Calculated properties

r2SCAN meta-GGA predicts that Sc2Co2Sn (space group P4/mbm) (remark: the magnetic order is undecided) has a maximum atomic magnetic moment μ_max of 1.45 μ_B, a saturation magnetic polarisation Js of 0.00 T, an absolute spin polarisation at the Fermi level of 0.00 % and an energy gain of the FM state over the most stable alternative spin configuration of -2 meV per magnetic atom. r2SCAN+rVV10 gives 2H-NbSe2 (space group P6_3/mmc) (remark: the magnetic order is undecided) a maximum atomic magnetic moment μ_max of 0.52 μ_B, a saturation magnetic polarisation Js of 0.15 T, an absolute spin polarisation at the Fermi level of 62 % and an energy gain of the FM state over the most stable alternative spin configuration of 3 meV per magnetic atom. r2SCAN+rVV10 predicts that AcTe3 (space group P2_1/m) has a maximum atomic magnetic moment μ_max of 0.16 μ_B, a saturation magnetic polarisation Js of 0.00 T, an absolute spin polarisation at the Fermi level of 0.00 % and an energy gain of the FM state over the most stable alternative spin configuration of -8 meV per magnetic atom. r2SCAN meta-GGA gives ScTiPd2 (space group Fm-3m) a maximum atomic magnetic moment μ_max of 0.53 μ_B, a saturation magnetic polarisation Js of 0.00 T, an absolute spin polarisation at the Fermi level of 0.00 % and an energy gain of the FM state over the most stable alternative spin configuration of -7 meV per magnetic atom. r2SCAN meta-GGA gives Ba3SrRu2O9 (space group P63/mmc) a maximum atomic magnetic moment μ_max of 1.41 μ_B, a saturation magnetic polarisation Js of 0.00 T and an energy gain of the FM state over the most stable alternative spin configuration of -52 meV per magnetic atom. r2SCAN+U predicts that Ni9Al2O12 (space group C2/m) has a maximum atomic magnetic moment μ_max of 1.65 μ_B, a saturation magnetic polarisation Js of 0.00 T and an energy gain of the FM state over the most stable alternative spin configuration of -78 meV per magnetic atom. r2SCAN meta-GGA predicts that V9S (space group Cmcm) has a maximum atomic magnetic moment μ_max of 0.87 μ_B, a saturation magnetic polarisation Js of 0.00 T, an absolute spin polarisation at the Fermi level of 0.00 % and an energy gain of the FM state over the most stable alternative spin configuration of -6 meV per magnetic atom. r2SCAN meta-GGA predicts that Fe13Si3 (space group Pm-3m) has a maximum atomic magnetic moment μ_max of 2.85 μ_B, a saturation magnetic polarisation Js of 2.00 T, an absolute spin polarisation at the Fermi level of 51 % and an energy gain of the FM state over the most stable alternative spin configuration of 95 meV per magnetic atom. r2SCAN meta-GGA predicts that VCoAs (space group Pnma) has a maximum atomic magnetic moment μ_max of 1.70 μ_B and a saturation magnetic polarisation Js of 0.00 T. r2SCAN meta-GGA predicts that NiFeTe (space group R3m) has a maximum atomic magnetic moment μ_max of 3.09 μ_B, a saturation magnetic polarisation Js of 0.00 T, an absolute spin polarisation at the Fermi level of 0.00 % and an energy gain of the FM state over the most stable alternative spin configuration of -102 meV per magnetic atom. r2SCAN meta-GGA predicts that Cu2Zr7O16 (space group Fddd) has a maximum atomic magnetic moment μ_max of 0.63 μ_B, a saturation magnetic polarisation Js of 0.00 T and an energy gain of the FM state over the most stable alternative spin configuration of -2 meV per magnetic atom. r2SCAN+U+rVV10 gives CuO (space group P42/mmc) a maximum atomic magnetic moment μ_max of 0.64 μ_B, a saturation magnetic polarisation Js of 0.00 T and an energy gain of the FM state over the most stable alternative spin configuration of -25 meV per magnetic atom. When CuO (phase not stated) is measured, the ordered moment is 0.68 μB (for Cu, very low temperature).